Calculated properties

[r²SCAN] Fe2 La2 Ni15 in No. 166: La local moment = -0.12 μB, Fe local moment = 3.01 μB
[r2SCAN+U] Cr1 Li4 O6 Sc1 in No. 5: Cr local moment = 0.93 μB
[r2SCAN+U] Np1 O6 Pb2 Sr1 in No. 146: Np local moment = 1.08 μB
[r²SCAN] Gd1 Mg1 Pt1 in No. 189: Gd local moment = 7.17 μB
[r²SCAN] Ac1 Am1 N2 in No. 166: Ac local moment = 0.05 μB, Am local moment = 5.58 μB, N local moment = -0.26 μB
[r²SCAN] K4Ac3CdO8 in C2/m: Cd local moment = 0.03 μB
[r2SCAN+U] CsUF6 in R-3: U local moment = 0.88 μB
[r²SCAN] La1 Mg1 Y1 in No. 12: Y local moment = 0.18 μB
[r²SCAN] Mn1 Ni2 Rh1 in No. 123: Mn local moment = 3.57 μB, Ni local moment = 0.72 μB, Rh local moment = 0.46 μB
[r²SCAN] Li4TcH6 in C2/c: Tc local moment = 0.43 μB
[r2SCAN+rVV10] Cr1 Cs1 Cu1 Se2 Te1 in No. 11: Cu local moment = -0.04 μB, Cr local moment = 2.87 μB, Te local moment = -0.06 μB
[r²SCAN] Si1 Ti1 Y1 in No. 62: Y local moment = 0.18 μB, Ti local moment = 1.02 μB, Si local moment = -0.06 μB
[r²SCAN] Ga1 Ni8 in No. 139: Ga local moment = -0.03 μB
[r²SCAN] CeNi4Cd in F-43m: Ce local moment = -0.06 μB, Ni local moment = 0.04 μB
[r2SCAN+U] Cl1 O1 Pu1 in No. 129: Pu local moment = 4.40 μB, O local moment = -0.04 μB
[r²SCAN] Fe1 Hf1 Zn2 in No. 63: Hf local moment = -0.26 μB, Fe local moment = 2.57 μB
[r²SCAN] FeCoAs4 in P2/m: Fe local moment = -0.81 μB, Co local moment = 0.73 μB
[r2SCAN+rVV10] P1 Sr3 in No. 166: P local moment = 0.06 μB
[r²SCAN] Ir1 Pt1 Sr1 in No. 74: Ir local moment = 0.14 μB
[r2SCAN+U] Ca1 Co1 F6 Fe1 in No. 102: Co local moment = -2.64 μB, Fe local moment = 3.48 μB
[r²SCAN] Ga1 Pt2 Ti1 in No. 139: Pt local moment = 0.13 μB, Ti local moment = 0.47 μB, Ga local moment = 0.04 μB
[r²SCAN] Nb5Cr4Mn in P4/mmm: Mn local moment = 0.42 μB
[r2SCAN+rVV10] K2Ce2MnSe6 in C2/m: Ce local moment = 0.18 μB, Mn local moment = 4.39 μB
[r2SCAN+U] CuTi3V2(PO4)6 in P1: Cu local moment = -0.74 μB
[r²SCAN] RhPt7 in Fm-3m: Rh local moment = 0.80 μB
[r²SCAN] V5CrFe4 in P4/mmm: Cr local moment = 1.86 μB
[r²SCAN] Co2 Pt1 in No. 71: Co local moment = 2.09 μB, Pt local moment = 0.41 μB
[r²SCAN] Al1 Fe8 Ti3 in No. 156: Al local moment = -0.14 μB
[r²SCAN] F8 Li2 Pd1 Rh1 in No. 65: Pd local moment = 0.67 μB
[r²SCAN] Co2 Fe1 Sc3 in No. 123: Fe local moment = 2.79 μB, Co local moment = 1.20 μB
[r²SCAN] Na1 O6 Os1 Pb2 in No. 14: Os local moment = 0.50 μB
[r²SCAN] Cd1 Cs2 F6 Rb1 in No. 225: Cd local moment = 0.20 μB, F local moment = 0.13 μB